First-principles data

| Crystal | Space group | Functional | Shear modulus [GPa] | Modulus of elasticity in tension [GPa] | Poisson's ratio | Volumetric mass density [g/cm^3] | B [GPa] | Universal anisotropy index (5G_V/G_R + K_V/K_R − 6) |
|---|---|---|---|---|---|---|---|---|
| TlSe-type KInS2 | I4/mcm | r²SCAN | 16.6 | 41.6 | 0.25 | 3.54 | 26.3 | 1.3 |
| Ca3Al2Ge4 | C2/m | r²SCAN | 29.2 | 73.9 | 0.27 | 3.69 | 52.3 | 0.58 |
| Y2IrAu3Al4 | P-4m2 | r²SCAN | 39.2 | 106 | 0.35 | 9.39 | 116 | 0.68 |
| AgCuAl2Te4 | I-42m | r²SCAN+rVV10 | 21.0 | 55.9 | 0.33 | 5.35 | 55.1 | 0.72 |
| Rb2SrV4O12 | P4/nbm | r²SCAN | 23.2 | 59.2 | 0.28 | 3.23 | 44.3 | 0.03 |
| BaGa2B2O7 | Cmcm | r²SCAN | 35.1 | 93.1 | 0.33 | 4.59 | 85.6 | 1.9 |
| Y2Sc2Si2N | I4/mmm | r²SCAN | 67.8 | 166 | 0.23 | 4.06 | 101 | 0.28 |
| Y6Co2Ga | Immm | r²SCAN | 29.7 | 75.2 | 0.26 | 5.35 | 53.0 | 0.03 |